First-principles data

ordered CdAs1.75P0.25 [P1] by HSE06 hybrid DFT -> mixing enthalpy with respect to Pna21 CdP2 and Pna21 CdAs2 8.418 meV/atom
ordered CdAs0.75P1.25 [P1] by HSE06 hybrid DFT -> mixing enthalpy with respect to Pna21 CdP2 and Pna21 CdAs2 20.85 meV/atom